- N2 on unpassivated, bare Ta(110), coverage 0.81 per nm², intact: r2SCAN+rVV10 shortest adsorbate–surface N–Ta distance 2.05 angstrom, largest N-N bond length change, adsorbed minus free molecule 0.251 angstrom